Computed values

Within HISS, C on O's site with added H near the interface of amorphous Al2O3 on β-Ga2O3(-201) (interface 1, 0.8 Å deep in β-Ga2O3) (remark: one site in one model; a metastable level in HSE06; the passivant doesn't stay bonded at the defect; the same calculation in HSE06 missed its lab check) is found to have a (+2/+1) CTL referenced to the VBM of β-Ga2O3 of 2.07 eV and a (+1/0) CTL referenced to the VBM of β-Ga2O3 of 4.06 eV. Within TASK, a single O vacancy in the near-interface region of an amorphous SiO2/(010)-oriented β-Ga2O3 structure (0.8 Å into the β-Ga2O3 from interface 1, at a site bonded to 2 Ga + 1 Si) (remark: one site in one model; a metastable level in HSE06; the same calculation in HSE06 missed its lab check) is found to have a (+1/0) CTL referenced to the VBM of β-Ga2O3 of 2.36 eV.